| compound | system | method | remark | result |
|---|---|---|---|---|
| bare W(110) | reaction MoO2Cl2 → MoO2Cl* + Cl* at a full inhibitor layer of trimethoxy(propyl)silane (bound by Si(nPr)(OMe)3 → SiC5H13O2* + CH2O* + ½ H2; 2.0 per nm²), 1.48 nm² cell, gas at 10 Pa | transition-state theory on r2SCAN+rVV10 | not checked against measurements; the adsorbed precursor is ionized, so this holds only at about one per cell; the inhibitors move aside, over an unknown barrier; the product can fall back, so it assumes a further step that takes 1 s; with estimated vibrations | lg(r_net / s⁻¹) per site, competing pathways excluded, T = 250 °C 4.2; lg(r_net / s⁻¹) per site, competing pathways excluded, T = 400 °C 3.5; lg(r_net / s⁻¹) per site, competing pathways excluded, T = 550 °C 0.4 |
| OH-terminated amorphous Al2O3 (7.2 OH nm⁻²) | reaction [C6H5O]* + MoCl5 → Cl* + [C6H5O]MoCl4 at a full inhibitor layer of phenol (bound by phenol + OH* → C6H5O* + H2O; 3.6 per nm²), less one molecule per cell,, 1.11 nm² cell, gas at 10 Pa | transition-state theory on HSE06-D3(BJ)//r2SCAN+rVV10 | not checked against measurements; from a constrained structure, not a true saddle; one patch of a glass that a learned potential made; the products lie above the transition state; the separated products may be too high; the slab has a lower form; with estimated vibrations | lg(r_net / s⁻¹) per site, competing pathways excluded, T = 250 °C 1.4; lg(r_net / s⁻¹) per site, competing pathways excluded, T = 400 °C 1.9; lg(r_net / s⁻¹) per site, competing pathways excluded, T = 550 °C 1.5 |
| bare Ru(0001) | reaction Ru(tmm)(CO)3 → C7H5O3Ru* + H* (by C-H scission; Ru(tmm)(CO)3 = tricarbonyl(trimethylenemethane)ruthenium) at a full inhibitor layer of butanal (bound by butanal → C4H7O* + ½ H2; 3.8 per nm²), 1.57 nm² cell, gas at 10 Pa | transition-state theory on r2SCAN+rVV10 | not checked against measurements; assumes that the H is carried off; the inhibitors move aside, over an unknown barrier; with estimated vibrations | lg(r_net / s⁻¹) per site, competing pathways excluded, T = 150 °C -6.7; lg(r_net / s⁻¹) per site, competing pathways excluded, T = 250 °C -5.7; lg(r_net / s⁻¹) per site, competing pathways excluded, T = 350 °C -4.9 |
| amorphous SiO2 with 4.1 OH per nm² | reaction O-H* + HfCl4 → O-HfCl3* + HCl at a full inhibitor layer of butylphosphonic acid (bound by BuPO3H2 + OH* → PC4H10O3* + H2O; 3.4 per nm²), 1.45 nm² cell, gas at 10 Pa | transition-state theory on optB88-vdW//r2SCAN+rVV10 | not checked against measurements; an unconfirmed saddle; one patch of a glass that a learned potential made; the separated products may be too high; the slab has a lower form; with estimated vibrations | lg(r_net / s⁻¹) per site, competing pathways excluded, T = 150 °C -15.5; lg(r_net / s⁻¹) per site, competing pathways excluded, T = 250 °C -10.2; lg(r_net / s⁻¹) per site, competing pathways excluded, T = 350 °C -6.6 |
| a-Si3N4 with 4.3 NH2/nm² and 4.3 NH/nm² | reaction [C5H7O2]* + WF6 → F* + [C5H7O2]WF5 at a full inhibitor layer of acetylacetone (enol) (bound by Hacac + NH2* → C5H7O2* + NH3; 3.4 per nm²), less one molecule per cell,, 1.16 nm² cell, gas at 10 Pa | transition-state theory on HSE06-D3(BJ)//r2SCAN+rVV10 | not checked against measurements; from a constrained structure, not a true saddle; its edge-sharing tetrahedra may be unusually reactive; one patch of a glass that a learned potential made; the slab has a lower form; with estimated vibrations | lg(r_net / s⁻¹) per site, competing pathways excluded, T = 250 °C -22.0; lg(r_net / s⁻¹) per site, competing pathways excluded, T = 400 °C -16.9; lg(r_net / s⁻¹) per site, competing pathways excluded, T = 550 °C -13.6 |
| bare Cu(111) surface | reaction Hf(NMe2)4 → C8H23HfN4* + H* (by C-H scission; Hf(NMe2)4 = tetrakis(dimethylamido)hafnium) at a full inhibitor layer of hexafluoroacetylacetone (enol) (bound by Hhfac → C5HO2F6* + ½ H2; 2.7 per nm²), 1.48 nm² cell, gas at 10 Pa | transition-state theory on optB88-vdW//r2SCAN+rVV10 | not checked against measurements; assumes that the H is carried off; the inhibitors move aside, over an unknown barrier; with estimated vibrations | lg(r_net / s⁻¹) per site, competing pathways excluded, T = 150 °C -7.5; lg(r_net / s⁻¹) per site, competing pathways excluded, T = 250 °C -7.1; lg(r_net / s⁻¹) per site, competing pathways excluded, T = 350 °C -6.8 |
| clean (100)-oriented TiN surface | reaction MoCl5 → MoCl4* + Cl* at a full inhibitor layer of benzotriazole (bound by benzotriazole → C6H4N3* + ½ H2; 5.0 per nm²), 1.78 nm² cell, gas at 10 Pa | transition-state theory on optB88-vdW//r2SCAN+rVV10 | not checked against measurements; from a constrained structure, not a true saddle; its electronic state is in doubt; the adsorbed precursor is ionized, so this holds only at about one per cell; the final products' energy is unknown; with estimated vibrations | lg(r_net / s⁻¹) per site, competing pathways excluded, T = 250 °C -38.7; lg(r_net / s⁻¹) per site, competing pathways excluded, T = 400 °C -30.6; lg(r_net / s⁻¹) per site, competing pathways excluded, T = 550 °C -25.4 |